First-principles data

AcScZn₂Al₂ (space group P3̄m1)
functional: DFT-r2SCAN
mean Bader charge (Ac): 1.44 e
mean Bader charge (Sc): 1.44 e
mean Bader charge (Zn): -1.48 e
mean Bader charge (Al): 0.04 e

Li₃CaCoN₃ (space group R3̄)
functional: DFT-r2SCAN
mean Bader charge (Li): 0.86 e
mean Bader charge (Ca): 1.49 e
mean Bader charge (Co): 0.99 e
mean Bader charge (N): -1.68 e

BaAu3Ga (space group P4/nmm)
functional: DFT-r2SCAN
mean Bader charge (Ba): 1.41 e
mean Bader charge (Au): -0.62 e
mean Bader charge (Ga): 0.46 e

C₃H₉BF₃P (space group P2₁/m)
functional: r2SCAN+rVV10
mean Bader charge (C): -0.73 e
mean Bader charge (H): 0.08 e
mean Bader charge (B): 2.23 e
mean Bader charge (P): 1.82 e
mean Bader charge (F): -0.87 e

CoNi₁₄Ru (space group Amm2)
functional: DFT-r2SCAN
mean Bader charge (Co): 0.21 e
mean Bader charge (Ni): 0.00 e
mean Bader charge (Ru): -0.16 e

Sr₆GaSi₂ (space group Immm)
functional: DFT-r2SCAN
mean Bader charge (Sr): 1.16 e
mean Bader charge (Ga): -2.28 e
mean Bader charge (Si): -2.02 e

Hf₃Zr₃MnTe₂ (space group P6̄2m)
functional: DFT-r2SCAN
mean Bader charge (Hf): 0.78 e
mean Bader charge (Zr): 0.91 e
mean Bader charge (Mn): -1.67 e
mean Bader charge (Te): -1.70 e

Li2C5O5·2H2O (space group C2/c)
functional: r2SCAN+rVV10
mean Bader charge (Li): 0.91 e
mean Bader charge (H): 0.64 e
mean Bader charge (C): 0.89 e
mean Bader charge (O): -1.26 e

C₂₈H₂₈N₂O₈ (space group P1̄)
functional: r2SCAN+rVV10
mean Bader charge (C): 0.37 e
mean Bader charge (H): 0.05 e
mean Bader charge (O): -1.18 e
mean Bader charge (N): -1.24 e

CaAl₂Si₆O₁₆ (space group P1)
functional: DFT-r2SCAN
mean Bader charge (Ca): 1.67 e
mean Bader charge (Al): 2.58 e
mean Bader charge (Si): 3.35 e
mean Bader charge (O): -1.68 e

CoSbTe (space group P2₁3)
functional: DFT-r2SCAN
mean Bader charge (Co): -0.02 e
mean Bader charge (Sb): 0.24 e
mean Bader charge (Te): -0.22 e

Pt2AgIn (space group Cmmm)
functional: DFT-r2SCAN
mean Bader charge (Pt): -0.56 e
mean Bader charge (Ag): 0.20 e
mean Bader charge (In): 0.92 e

ZrRhGa (space group P6̄2m)
functional: DFT-r2SCAN
mean Bader charge (Zr): 1.63 e
mean Bader charge (Rh): -1.49 e
mean Bader charge (Ga): -0.14 e

CaLa2PtAl3Ge2 (space group Amm2)
functional: DFT-r2SCAN
mean Bader charge (Ca): 1.35 e
mean Bader charge (La): 1.38 e
mean Bader charge (Pt): -3.42 e
mean Bader charge (Al): 0.96 e
mean Bader charge (Ge): -1.79 e

Rh (space group Fm-3m)
functional: DFT-r2SCAN
mean Bader charge (Rh): 0.00 e

VO₂ (vanadium(IV) oxide) (space group C2/m)
functional: r2SCAN+U
mean Bader charge (V): 2.22 e
mean Bader charge (O): -1.11 e

A15 Mo₃Sn (space group Pm3̄n)
functional: DFT-r2SCAN
mean Bader charge (Mo): 0.10 e
mean Bader charge (Sn): -0.29 e

EuRhF6 (space group Fm-3m)
functional: DFT-r2SCAN
mean Bader charge (Eu): 2.27 e
mean Bader charge (Rh): 1.82 e
mean Bader charge (F): -0.68 e

Ca₂Pd₄Ge₃Sb (space group P4̄m2)
functional: DFT-r2SCAN
mean Bader charge (Ca): 1.46 e
mean Bader charge (Pd): -0.73 e
mean Bader charge (Ge): -0.01 e
mean Bader charge (Sb): 0.03 e

MnF3 (space group P321)
functional: r2SCAN+U
mean Bader charge (Mn): 2.08 e
mean Bader charge (F): -0.69 e

AgBiAuSe₃ (space group P2₁/m)
functional: r2SCAN+rVV10
mean Bader charge (Ag): 0.42 e
mean Bader charge (Bi): 1.07 e
mean Bader charge (Au): 0.00 e
mean Bader charge (Se): -0.50 e

KMgCoCl6 (space group P312)
functional: r2SCAN+U+rVV10
mean Bader charge (K): 0.88 e
mean Bader charge (Mg): 1.73 e
mean Bader charge (Co): 1.22 e
mean Bader charge (Cl): -0.64 e

SrSn₄(PO₄)₆ (space group R3̄)
functional: DFT-r2SCAN
mean Bader charge (Sr): 1.73 e
mean Bader charge (Sn): 2.77 e
mean Bader charge (P): 3.91 e
mean Bader charge (O): -1.51 e

MgAu(SeO₃)₂ (space group C2/m)
functional: DFT-r2SCAN
mean Bader charge (Mg): 1.78 e
mean Bader charge (Au): 0.87 e
mean Bader charge (Se): 2.03 e
mean Bader charge (O): -1.12 e